With r²SCAN+rVV10 with HSE06 band edges, we obtain for cubic CdTe (100)/tetragonal CdZnTe2 (001) [zincblende (100)], lattice match 4 (remark: not checked against measurements) a valence offset (film less substrate) of -0.11 eV and a conduction offset (film less substrate) of -0.35 eV. With r²SCAN+rVV10 with HSE06 band edges, we obtain for Pnma TcP3(100) on F-43m AlAs(111)A a valence offset (film less substrate) of 0.34 eV and a conduction offset (film less substrate) of -0.69 eV.